The (1 1 0) facet of AgVZr (space group P4/nmm, #129) (8.6 Å film) was studied in PET-OMat-S (machine-learned potential), where its surface formation energy equals 1.41 J/m^2.
Within SOGGA11, ZrLa7 (space group Fm-3m, #225) is found to have an average DOS within approximately ±0.4 eV of the Fermi level of 1.582 states/eV per atom.
Within DFT (PBEsol), Al substituting for Si in CoPdSi (space group P4/nmm) (1 in 8) is found to have a substitution energy of 0.84 eV.
Within optPBE-vdW, Ge8S3SeTe4 (space group Cm, #8) (remark: doubtful: it includes the strain energy of another functional's geometry) is found to have an E_form of -0.16 eV/atom.
Within GAM, a thin (100)-oriented layer of AgMgRbTe2 (about 9 Å thick) is found to have an electron affinity χ of 2.94 eV.
RhPd6Ni (space group P4/mmm) was studied in optPBE-vdW, where its average DOS within approximately ±0.4 eV of the Fermi level equals 1.649 states/eV per atom, its spin polarization near the Fermi level equals -20.29 % and its highest spin magnetic moment among all atomic sites equals 0.802 μB.
Within MACE-MPA-0+D3(BJ) (machine-learned potential), a neutral S monovacancy (site 3 of 4) in SnTi2ZrS8 (space group P2/m, #10) (24-atom cell, from the pure elements) is found to have a defect formation energy of 1.81 eV.
A neutral F interstitial in KBa2O6I (space group R-3) (30-atom cell, from the pure elements) was studied in SevenNet-0 (machine-learned potential) (remark: doubtful), where its defect formation energy equals -0.70 eV.